crystal, symmetry, system, theory, remark, result
hexagonal Ti2AlN, "P63/mmc, no. 194", point defect Ir(N), optB86b-vdW on r2SCAN geometries, not checked against measurements, E_sol(Ir) vs. bulk Ir and N2 7.67 eV
abstraction SnCl2(g) + CH3(g) → SnCl(g) + CH3Cl(g), -, -, ωB97M-V//ωB97X-D3(BJ), -, enthalpy of reaction at 298 K 41.1 kJ mol⁻¹; Gibbs free energy of reaction at 100 °C and 1 bar 45.9 kJ mol⁻¹; Gibbs free energy of reaction at 200 °C and 1 bar 47.5 kJ mol⁻¹; Gibbs free energy of reaction at 300 °C and 1 bar 49.4 kJ mol⁻¹; Gibbs free energy of reaction at 400 °C and 1 bar 51.5 kJ mol⁻¹
"In-Ga-Zn oxide (amorphous, 2:1:3 metal atomic ratio)", -, "Zn atom (bonded to 4 O; 3.33 Å from the defect) at interstitial H (charge +1; as a hydroxyl; nearest metals In at 2.6 Å, Ga at 2.6 Å, In at 2.7 Å, In at 3.1 Å and In at 3.2 Å)", r2SCAN, "such values missed their lab check; a learned potential made the glass; includes a lasting rearrangement of the glass; the sign means little, as η is near 1", QCC C_Q for Zn-67 -24.3 MHz; asymmetry ηQ of the quadrupole coupling tensor 0.94
elementary step MoO* → Mo* + O* on the Si-terminated Mo3Si(110) surface bearing 14.8 pre-adsorbed Si per nm², -, 1.35 nm² cell, r2SCAN+rVV10//rev-vdW-DF2, "the same calculation in rev-vdW-DF2 missed its lab check on clean surfaces' barriers; the layer has a lower arrangement that the search missed; the barrier may be too high, as the path starts above the reactants' lowest state; the saddle has no imaginary mode on a rigid slab; a lower path, on which other bonds change too, may exist", "ΔΔE_TS (covered − clean, each vs. gas phase) -0.77 eV"
a free-standing (111) film of 6 cation layers cut from monoclinic (P21/c) ZrO2, -, "bare, doped with 1 Ti for Zr per 49 Å² cell, dopants in the outermost cation layer", r2SCAN on r2SCAN+rVV10 geometries, the same calculation in r2SCAN+rVV10 missed its lab check, Ti seg. energy vs. mid-film position (favorable when negative) -0.280 eV per Ti
"aqueous conversion of [Cd(C4H4O6)(H2O)5] (capped trigonal prismatic, singlet, ligand bound by 1 alcohol OH and 1 carboxyl O, protonated at alcohol O and coordinated alcohol O) to [Cd(C4H4O6)(H2O)4] (octahedral, singlet, ligand bound by 2 carboxyl O, protonated at alcohol O ×2)", -, "balanced by liquid water; ligand, in any protonation state: L-tartrate", PBE0-D3(BJ)/SMD//B3LYP-D4 with no outer waters, not checked against measurements, standard Gibbs energy difference (products − reactants) at 25 °C -15.1 kJ mol⁻¹
the reaction Ru(C2H5)Cp(CO)2* → RuCp(CO)2* + C2H5* on Ru(10-15) precovered with 8.9 CO per nm², -, 1.69 nm² cell, optB88-vdW//rev-vdW-DF2, "the same calculation in rev-vdW-DF2 missed its lab check on clean surfaces' barriers; the barrier may be far too high, as the path may not begin at the reactant's lowest pose; it binds differently on the clean surface", "ΔΔE_TS (covered − clean, each vs. gas phase) 1.10 eV"
monoclinic gallium sesquioxide, -, "Al(Ga)-Li(Ga) pair, charge +1, spin 3/2, on the Ga site with 4 O at a mean 1.84 Å and the Ga site with 6 O at a mean 2.00 Å, about C1 symmetry, nucleus: Al with 6 O at 1.87 to 2.02 Å, part of the defect, 1.94 Å from the atom with the most spin", r2SCAN on HSE06 geometries, the ground state is unsure, net unpaired spin inside the atomic Voronoi polyhedron -0.008 electrons
Ge(110) with one H on every top Ge atom after H→Br exchange of 6.6 per nm², -, 1.36 nm² cell, r2SCAN+rVV10, -, number of broken back bonds per cell 0
the reactant complex of the gas-phase protolysis Si(OCH3)(OH)3 + H2O → Si(OH)4 + CH3OH, -, singlet, r2SCAN-D4//ωB97X-D3(BJ), not checked against measurements, ΔH(298 K) relative to separated reactants -33.5 kJ mol⁻¹
4H-carborundum, "P63mc, no. 186", "O(C)-Sc(Si) pair, 4H polytype, charge 0, spin 1/2, on the hexagonal site of C and the quasi-cubic site of Si, about C1 symmetry, nucleus: Si with 4 C at 1.83 to 1.90 Å, 3.06 Å from the atom with the most spin", HSE06, the isotropic part lacks core polarization, isotropic HFCC of ²⁹Si -20.7 MHz; anisotropic HF interaction constant b for ²⁹Si (defined by A∥ = a + 2b) -0.76 MHz
a-SiO_x with x = 1.75 (simulation cell: Si40O70), -, "reaction Si-Si + HCl → Si-Cl + H-Si of one molecule with one Si-Si bond, at one 2.34 Å bond picked as typical, with the attacked Si bonded to 3 O and 1 Si, and the leaving Si to 3 O and 1 Si at angles of 102°, 115° and 120° to the bond", rev-vdW-DF2 on r2SCAN+rVV10 geometries, not checked against measurements; the glass is a bond-switching model, energy of the pre-reaction complex relative to the gas-phase molecule and the bare glass -0.15 eV
Ruddlesden-Popper Sr4Ti3O10 with 1 La for Sr and 1 Sc for Ti in 2 formula units, -, "lowest arrangement found, stress-free, space group P1", r2SCAN+rVV10, not checked against measurements; the Ruddlesden-Popper cell can't hold tilts that may lower it, average bond length dav of Sr 2.690 Å; shortest Sr–ligand distance 2.456 Å; effective number of neighbours coordinating strontium 9.5; greatest distance of any Sr atom from its ideal site 0.06 Å; average bond length dav of La 2.649 Å; shortest La–ligand distance 2.398 Å
bare Pnma-NiSi(010) (shortest cell edge along b), -, "N atom (bonded to 2 H and C, and to Si of the surface) of intact adsorbed tBuNH2, coverage 0.89 per nm²", PBEsol ΔSCF on r2SCAN+rVV10 geometries, "not checked against measurements; the thin slab distorts; the surface is metastable, as it has a lower form", "core-level N 1s binding-energy shift (relative to N bonded to 2 H and C in gaseous tBuNH2, after adding the adsorbate-free surface's work function) 0.72 eV"
"Si(100)-2×1 surface saturated with H–Si–Si–OH dimers, all oriented the same way within a row", -, "surface Si atom (bonded to 3 Si, and to O of the adsorbate; 1.6 Å below the adsorbate-free surface's top heavy atom) beside reacted Ti(OMe)4 (turned into C4H13O5Ti (with OH from the slab, on Si)), coverage 0.85 per nm²", r2SCAN on r2SCAN+rVV10 geometries, "the surface is metastable, as it has a lower form; other products may be lower", "net Bader charge of the silicon atom in the ground state 0.64 e; Bader charge on Si in the core-hole state, including the charge of the hole -0.34 e"
hexagonal germanium(IV) oxide, -, "V(Ge)-H(i) pair, charge 0, spin 1/2, about C1 symmetry, nucleus: O with 2 Ge at 1.74 to 1.75 Å, 2.9 Å from the atom with the most spin", r2SCAN on HSE06 geometries, -, oxygen-17 quadrupole coupling constant (QCC) -7.23 MHz; net unpaired spin inside the atomic Voronoi polyhedron 0.019 electrons
Al vacancy near the interface of pseudomorphic Al0.25Ga0.75N on GaN(0001), -, "6.1 Å into the Al0.25Ga0.75N from interface 2, the N face, (000-1), of GaN against Al0.25Ga0.75N, at a site bonded to 4 N", HSE06, one site in one model, "net spin magnetic moment in charge state -2 1 Bohr magnetons; R_min(N-N) across the vacancy (charge -2) 3.45 Å; largest atomic Hirshfeld spin population, on N, charge state -2 0.75 Bohr magnetons"
amorphous InGaZnO4 surface with OH at an areal density of 6.9 nm⁻², -, "Cl atom (in BClHO; bonded to B; accepting an H bond from O) of the adsorbed product of the step O-BCl2* + H2O → O-BCl(OH)* + HCl (earlier: BCl3 binds at O-H and loses Cl as HCl), coverage 0.86 per nm²", r2SCAN ΔSCF on r2SCAN+rVV10 geometries, "not checked against measurements; one small patch, and a learned potential made the glass; the surface is metastable, as it has a lower form; the product may have lower forms", "Cl 2p3/2 core-level shift (CLS) from the line of Cl bound to B in gas-phase BCl3 -2.58 eV; Cl 2p3/2 BE shift, initial-state part (reference: Cl bonded to B in gas-phase BCl3) -1.46 eV; screening contribution to the Cl 2p3/2 binding energy shift with respect to Cl bound to B in gaseous BCl3 -1.12 eV"
unmodified iridium (111), -, "ordered monolayer of the alcohol C4H10O (R-OH → RO* + ½ H2, R = butyl), 4.49 molecules per nm², 2 per cell", r2SCAN+rVV10 on rev-vdW-DF2 geometries, this kind of calculation missed its lab check; such changes were mostly too negative, Φ_coated − Φ_uncoated -1.22 eV
ordered Hf0.5Zr0.5O2, "P21, no. 4", "point defect Li(Hf), an ordered alloy", HSE06, this charge state isn't settled, "nearest-neighbour Li–O distance, charge state +2 1.88 Å; displacement of Li from the lattice site in charge state +2 0.77 Å"
α-Al2O3, R-3c, "Y on Al's site next to a vacancy of O, in its lowest form at each charge", DD-r2SCAN, the supercell may bias an open shell's anisotropy; not checked against measurements, "formation energy shift per percent of tensile biaxial (001) strain, q = +1, at EF = EV -267 meV/%; strain derivative of the defect formation energy for uniaxial stress along [100] (tensile strain positive), charge state +1, EF at the VBM, minimum over defect orientations -112 meV/%; formation energy change per unit tensile strain under [100] uniaxial stress, highest value over orientations, q = +1, EF at the valence band maximum -70 meV/%"
bare InN(11-20) surface, -, "reaction AlCl3(g) → AlCl2* + Cl* (dissociative adsorption; AlCl2 goes to the In atom and Cl to the N atom) at two bonded surface atoms (bare In and bare N), 1.40 nm² cell", RPBE//r2SCAN+rVV10, not checked against measurements, adsorption energy before reaction (negative if bound) -2.35 eV; reaction energy relative to the separated reactants 0.28 eV
alpha-quartz silicon(IV) oxide, -, "C(Si)-V(Si) pair, charge -3, spin 1/2, about C1 symmetry, nucleus: C with 3 O at 1.20 to 1.35 Å, part of the defect, 8.78 Å from the atom with the most spin", r2SCAN on HSE06 geometries, "HSE06, which gave the structure, may spread the hole too far", net unpaired spin inside the atomic Voronoi polyhedron 0.000 electrons
amorphous La2O3 on amorphous HfO2, -, O atom (bonded to 4 La at 2.37 to 2.52 Å; 2.7 Å from the defect's centre; 3.1 Å into the amorphous La2O3 from the interface) at an O vacancy (charge +1; spin moment 1 μB; 3.5 Å into the amorphous La2O3 from the interface) in a stack, HSE06 ΔSCF, atoms' shifts narrowly missed their lab check; one small model of the interface; the mean of any spin-split line, O 1s core-level shift with respect to the mean binding energy in the interior of a-La2O3 without the defect 0.27 eV